Simulation summary

With r2SCAN+U, we obtain for Sr3Fe2RuO9 (space group P4/mmm, #123) an iron 3d occupation number per atom of 5.7, an occupied Fe 3d band center relative to the Fermi level of -5.80 eV, a ruthenium 4d occupation number per atom of 5.6, an occupied Ru 4d band center relative to the Fermi level of -4.81 eV, an oxygen 2p occupation number per atom of 5.1 and an occupied O 2p band center relative to the Fermi level of -2.94 eV. Calculations on Eu5(BO3)3Cl (space group C2221) with r2SCAN meta-GGA yield a principal component of the electric field gradient at the chlorine site of -1.90 ×10²¹ V/m², a quadrupole asymmetry parameter for chlorine of 0.75, a magnitude of e²qQ/h at the Cl site of 3.76 MHz and a highest nuclear quadrupole resonance frequency of chlorine of 2.05 MHz. Calculations on Fe7Ge3 (space group C2/m, #12) with r2SCAN meta-GGA yield a d ln M/d ln V of 0.70 and a bulk modulus of 142 GPa. Calculations on ZnGaAl2 (space group P4/mmm, #123) with r2SCAN meta-GGA yield a density of states at the Fermi energy of 0.34 per eV per atom.